Task: estimate the r2SCAN-D4/SMD//B3LYP-D4 result for oxidative attack by H$_2$SO$_5$ on the Si–H bond of Si(OH)$_3$-H in water (3 further explicit waters, etchant at 1 mol/L, its parts already together, multistep oxidation) (remark: this method missed its lab check).
Answer: ΔG(separated reactants → reactant complex) at 25 °C 9.8 kJ mol⁻¹, Gibbs free energy of the first transition state (Si-O bond formation and 2 H transfers) relative to the separated reactants at 25 °C 47.7 kJ mol⁻¹, relative Gibbs energy of the intermediate adduct (25 °C, separated reactants taken as zero) 39.8 kJ mol⁻¹, ΔG of TS2 relative to the separated reactants (H–O formation, Si–H and O–O cleavage, 2 H transfers, 25 °C) 46.0 kJ mol⁻¹ and Gibbs free energy of the product complex relative to the separated reactants at 25 °C -440.2 kJ mol⁻¹

Q: What does ωB97M-V/C-PCM//B3LYP-D4 give for the neutral aqueous hydrolysis of Si(OH)$_3$-F at the Si–F bond (4 further explicit waters, in pure water, associative path) (remark: this method missed its lab check)?
A: The ΔG(separated reactants → reactant complex) at 25 °C is 10.1 kJ mol⁻¹, the Gibbs free energy change at 25 °C from the separated reactants to transition state 1 (Si-O bond-forming step) is 43.3 kJ mol⁻¹, the relative free energy ΔG of the adduct IM1 at 25 °C (separated reactants taken as zero) is 33.4 kJ mol⁻¹, the second-intermediate free energy referenced to the free reactants (adduct, 25 °C) is 54.1 kJ mol⁻¹, the TS3 free energy vs. free reactants (Si-F bond rupture, 25 °C) is 83.9 kJ mol⁻¹ and the Gibbs free energy of the product complex relative to the separated reactants at 25 °C is 35.7 kJ mol⁻¹.

Task: estimate the ωB97M-V/C-PCM//B3LYP-D4 result for the oxidation of the Si–Ge bond in the SiGe cluster model SiH(GeH$_3$)$_2$-GeH$_3$ by ClO⁻ in water (3 further explicit waters, etchant at 1 mol/L, multistep oxidation) (remark: this method missed its lab check).
Answer: ΔG(separated reactants → reactant complex) at 25 °C 41.3 kJ mol⁻¹, Gibbs free energy change at 25 °C from the separated reactants to transition state 1 (Si-O bond-forming step) 41.0 kJ mol⁻¹, relative Gibbs energy of the intermediate adduct (25 °C, separated reactants taken as zero) 38.0 kJ mol⁻¹, relative Gibbs free energy of transition state 2 vs. separated reactants, Ge–O bond forming, Si–Ge and O–Cl bonds breaking, at 25 °C 58.8 kJ mol⁻¹ and Gibbs free energy of the product complex relative to the separated reactants at 25 °C -361.4 kJ mol⁻¹

Task: estimate the r2SCAN-D4/SMD//B3LYP-D4 result for the cleavage of the Ti–O bond by aqueous HF$_2$⁻ in the Ti(OH)$_3$-OTi(OH)$_3$ cluster model of TiO$_2$ (no further explicit waters, etchant at 1 mol/L, a path on which the metal first binds the new group) (remark: this method missed its lab check; includes the metal's uptake of water; the metal may hold too few waters; with so few waters the separated reactants lie too high, so the etchant seems too reactive; forms with a further bridge, which can be much lower, were left out).
Answer: ΔG(separated reactants → reactant complex) at 25 °C -25.0 kJ mol⁻¹, activation free energy ΔG‡ from the isolated reactants to TS1 at 25 °C (H transfer with formation of the Ti-F bond) -12.0 kJ mol⁻¹, Gibbs free energy at 25 °C of intermediate Int1 (after the metal binds a new ligand other than water, before bond cleavage) referenced to the infinitely separated reactants -48.1 kJ mol⁻¹, G(TS2) − ΣG(isolated reactants) for the Ti–F bond-forming step at 25 °C -29.1 kJ mol⁻¹, relative Gibbs energy ΔG of INT2 (bond uncleaved, incoming non-water group bound to the metal, 25 °C, separated reactants as zero) -70.2 kJ mol⁻¹ and TS3 free energy vs. free reactants (Ti-O bond rupture, 25 °C) -21.3 kJ mol⁻¹

Q: What does PBE0-D3(BJ)/SMD//B3LYP-D4 give for the Sc–O bond-breaking reaction between HF$_2$⁻ and Sc(OH)$_2$(H$_2$O)-OSi(OH)$_3$ (scandium silicate in the cluster approximation) under aqueous conditions (3 further explicit waters, etchant at 1 mol/L, a path on which the metal first binds the new group) (remark: this method missed its lab check; includes the metal's uptake of water; the metal may hold too few waters; forms with a further bridge, which can be much lower, were left out)?
A: The ΔG(separated reactants → reactant complex) at 25 °C is -58.5 kJ mol⁻¹, the Gibbs free energy change at 25 °C from the separated reactants to transition state 1 (Sc-F bond-forming step) is -29.1 kJ mol⁻¹, the Gibbs free energy at 25 °C of intermediate Int1 (after the metal binds a new ligand other than water, before bond cleavage) referenced to the infinitely separated reactants is -83.7 kJ mol⁻¹, the G(TS2) − ΣG(isolated reactants) for the Sc–F bond-forming step at 25 °C is -56.9 kJ mol⁻¹, the relative Gibbs energy ΔG of INT2 (bond uncleaved, incoming non-water group bound to the metal, 25 °C, separated reactants as zero) is -101.9 kJ mol⁻¹ and the ΔG‡ of TS3 (step with 2 H transfers) with respect to the separated reactants at 25 °C is -84.8 kJ mol⁻¹.

Q: What does PBE0-D3(BJ)/SMD//B3LYP-D4 give for the aqueous cleavage of the Ge-Ge bond of Ge(GeH3)(OH)2-GeH3 (a cluster model of germanium) by water (no further explicit waters, etchant at 1 mol/L, direct path with no adduct) (remark: this method missed its lab check)?
A: The ΔG(separated reactants → reactant complex) at 25 °C is 7.5 kJ mol⁻¹, the relative free energy of the transition state with respect to the separated reactants, Ge-O forms, Ge-Ge breaks and H transfers, 25 °C is 163.3 kJ mol⁻¹ and the Gibbs free energy of the product complex relative to the separated reactants at 25 °C is 11.7 kJ mol⁻¹.

Q: What does ωB97M-V/SMD//B3LYP-D4 give for the aqueous oxidation of the Si-Si bond of SiH(OSiH3)(SiH3)-SiH3 (a cluster model of silicon's native oxide) by H2SO5 (3 further explicit waters, etchant at 1 mol/L, its parts already together, multistep oxidation) (remark: this method missed its lab check)?
A: The ΔG(separated reactants → reactant complex) at 25 °C is 30.0 kJ mol⁻¹, the activation free energy ΔG‡ from the isolated reactants to TS1 at 25 °C (H transfer with formation of the Si-O bond) is 104.5 kJ mol⁻¹, the relative Gibbs energy of the intermediate adduct (25 °C, separated reactants taken as zero) is 88.0 kJ mol⁻¹, the free energy of the second transition state (Si–O bond forming, Si–Si and O–O bonds breaking, hydrogen transfer) with respect to the isolated reactants at 25 °C is 108.9 kJ mol⁻¹ and the Gibbs free energy of the product complex relative to the separated reactants at 25 °C is -505.6 kJ mol⁻¹.

Task: estimate the PBE0-D3(BJ)/SMD//B3LYP-D4 result for the aqueous cleavage of the Si-O bond of Si(OH)3-OC2H5 (a cluster model of deposited SiO2) by HF with H3O⁺ (3 further explicit waters, etchant at 1 mol/L, its parts already together, associative path) (remark: this method missed its lab check).
Answer: ΔG(separated reactants → reactant complex) at 25 °C 17.4 kJ mol⁻¹, Gibbs free energy of the first transition state (Si-F bond formation and 3 H transfers) relative to the separated reactants at 25 °C 63.5 kJ mol⁻¹, relative Gibbs energy of the intermediate adduct (25 °C, separated reactants taken as zero) 15.5 kJ mol⁻¹, relative free energy of TS2 at 25 °C (Si-O cleavage, separated reactants taken as zero) 19.5 kJ mol⁻¹ and Gibbs free energy of the product complex relative to the separated reactants at 25 °C -8.6 kJ mol⁻¹